Simulation summary

Ru5Ni3 (space group No. 65)
functional: SevenNet-0 (machine-learned potential)
ΔE_f: 0.13 eV per atom

LiBi2NbO6 (space group R3)
functional: DFT (LDA)
ΔE_f: -2.18 eV per atom

Pt7Cu (space group No. 225)
functional: DFT (LDA)
ΔE_f: -0.07 eV per atom

Hf2PtNi3Al2 (space group No. 156)
functional: DFT-PBEsol
ΔE_f: -0.79 eV per atom

Ti4Rh4As3P (space group No. 6)
functional: DFT-PBEsol
ΔE_f: -1.02 eV per atom

NbMn2Ga (space group Fm-3m)
functional: DFT-PBEsol
ΔE_f: -0.21 eV per atom

Cs2YScSe4 (space group No. 164)
functional: DFT-HSE06
ΔE_f: -1.86 eV per atom

Hf4S4Se3Te (space group P3m1)
functional: mBEEF
remark: doubtful: it includes the strain energy of another functional's geometry
ΔE_f: -1.47 eV per atom